According to r²SCAN, CuAlW2O8 [P2/c] has an electron band mass of 2.40 m_0. According to r2SCAN+rVV10, KPrGeSe4 [P21] has an electron band mass of 1.20 m_0. At the r2SCAN+U level, Mg3Fe2O5 [P-1] shows an electron band mass of 0.41 m_0. According to r2SCAN+rVV10, KNa2Sn2Br7 [Imm2] has an electron band mass of 0.27 m_0. According to r2SCAN+U, MnV5O12 [C2] has an electron band mass of 5.30 m_0. At the HSE level, Ba2PdO2F2 [I4/mmm] shows an electron band mass of 0.22 m_0. According to r²SCAN, Li3ClF2 [Immm] has an electron band mass of 0.68 m_0. According to r2SCAN+rVV10, SnN2Se2 [C2/m] has an electron band mass of 0.48 m_0. According to r2SCAN+rVV10, Bi2InSe4Cl [C2/m] has an electron band mass of 0.24 m_0. At the r2SCAN+U level, SrFe4O8 [P-1] shows an electron band mass of 3.30 m_0. According to r2SCAN+U, Na4LiCo3O8 [C2/m] has an electron band mass of 2.10 m_0. At the r2SCAN+rVV10 level, C4H3BrN2O [P21/c] shows an electron band mass of 4.40 m_0. At the r2SCAN+rVV10 level, CsNaNbCl6 [P-31c] shows an electron band mass of 6.20 m_0. According to r²SCAN, Na3Mg(CO3)(PO4) [P21/m] has an electron band mass of 0.62 m_0. At the r²SCAN level, Zr3Ni4Bi2Sb2 [I-42m] shows an electron band mass of 0.79 m_0. According to r2SCAN+rVV10, ordered Mg0.75Hg0.25Se [Pmn21] has an electron band mass of 0.22 m_0.